Calculated properties

formula, space group, system, functional, remark, result
"Ti substitution at W paired with a neighbouring H adatom, free-standing 2D 2H-WS2", -, -, rev-vdW-DF2, the same atoms are lower as another defect; not checked against measurements, "pair binding energy (neutral defects, energy cost of separating the pair) 1.55 eV"
"beryllium- and titanium-codoped wurtzite AlN, with 8.33% and 8.33% of cation sites occupied, respectively", -, "fully relaxed, single Al40Be4Ti4N48 SQS", PBEsol, -, piezoelectrically stiffened longitudinal sound velocity along the c axis 10.07 km/s
a-InGaZnO4 at a low density of 4.75 g/cm³, -, "In atom (bonded to 5 O; 3.08 Å from the defect) at an O vacancy holding one H (charge -1; as H on metal; the missing O was bonded to 1 Ga and 2 Zn; nearest metals Ga at 1.8 Å, Zn at 2.3 Å, Zn at 2.7 Å, In at 3.1 Å and Ga at 3.8 Å)", HSE06 on r2SCAN geometries, "such values missed their lab check, which had only other elements; a learned potential made the glass; metals trap two of the electrons, and in HSE06 such forms are almost never as stable as charge +1", ¹¹⁵In quadrupolar coupling constant C_Q -122 MHz
α-quartz SiO2, P3221, "F on O's site next to interstitial H, charge 0, C1 symmetry, local vibrational mode: the highest of 4, mainly a stretch of Si-H", RPBE at r2SCAN's lattice, -, harm. freq. 2473 1/cm